Formula, Symmetry, System, Functional, Remark, Result
Sc3As2S, Immm, -1% biaxial strain in the (100) plane, MS0, "doubtful: the average over energy may be far from the value at the Fermi level itself, and can even change the other way", electronic DOS in a window of about ±0.2 eV centered on the Fermi energy 0.277 states/eV per atom
V2AlC (vanadium aluminum carbide), R-3m, -, HSE06, -, electronic DOS in a window of about ±0.2 eV centered on the Fermi energy 0.650 states/eV per atom; mean Fermi speed 3.209 10⁵ m/s
ZrNb2CN2, I4/mmm, -, HSE06, -, electronic DOS in a window of about ±0.2 eV centered on the Fermi energy 0.335 states/eV per atom
SrPt2Ag3, P6/mmm, -, PBEsol, -, electronic DOS in a window of about ±0.2 eV centered on the Fermi energy 0.330 states/eV per atom; Hill-averaged shear modulus GH 45.17 GPa; Young's modulus (Voigt–Reuss–Hill average) 119.5 GPa; elastic stiffness c11 154.5 GPa; elastic stiffness c12 80.76 GPa; elastic stiffness c13 82.48 GPa
SrIn4, I4/mmm, -, WC, -, electronic DOS in a window of about ±0.2 eV centered on the Fermi energy 0.252 states/eV per atom
RuIr2CuAl4, P4mm, -, r2SCAN, -, electronic DOS in a window of about ±0.2 eV centered on the Fermi energy 0.223 states/eV per atom
InAlSb2, Pmmn, -, LDA, -, electronic DOS in a window of about ±0.2 eV centered on the Fermi energy 0.394 states/eV per atom
FeAgNi, I4mm, cell parameters taken from FeRhNi, PBEsol, -, electronic DOS in a window of about ±0.2 eV centered on the Fermi energy 0.878 states/eV per atom; mean Fermi speed 3.214 10⁵ m/s; spin polarization around the Fermi energy -64.69 %; maximum site-projected spin moment 2.577 Bohr magnetons